* tetragonal silver gallium aluminum sulfide (Ag₂GaAlS₄) (space group I4̄, No. 82), magnesium at the aluminum position (Mg_{Al}): r2SCAN with HSE06 band edges (remark: further charges may be stable) unpaired electron count at charge 0 1, unpaired electron count at charge -1 0.00
* Mg3Al14O24 (space group Cm), Al vacancy, site 4b at 0.0 0.25 0.38: r2SCAN with HSE06 band edges unpaired electron count at charge -2 1, unpaired electron count at charge -3 0.00